DFT results

According to HSE06, near-interfacial nitrogen vacancy in the Si<sub>3</sub>N<sub>4</sub>/GaN(1-100) system (depth in GaN = 0.5 Å relative to interface 2, first-shell neighbours 3×Ga, 1×Si) (remark: one site in one model; one charge is only metastable; this method missed its lab check; includes rebonding) has a vertical charge transition level above the GaN VBM (charge -2 → -1) of 2.82 eV, an E<sub>rel</sub> (q: -2 → -1, after the vertical transition) of 1.40 eV and a mass-weighted structural difference between the equilibrium geometries in charge states -1 and -2 of 6.6 amu^½ Å.
According to HSE06, a Ga vacancy near the interface of a HfO<sub>2</sub> layer on a GaN(0001) substrate (3.5 Å into GaN from interface 1, Ga-polarity (0001) face of GaN touching HfO<sub>2</sub>, 4 bonds to N) (remark: one site in one model; a metastable level; includes a wider rearrangement of the stack; a broken-symmetry spin state; this method missed its lab check; includes rebonding) has a vertical charge transition level above the GaN VBM (charge +1 → 0) of 3.42 eV, an E<sub>rel</sub> (q: +1 → 0, after the vertical transition) of 1.60 eV and a mass-weighted structural difference between the equilibrium geometries in charge states +1 and 0 of 26.4 amu^½ Å.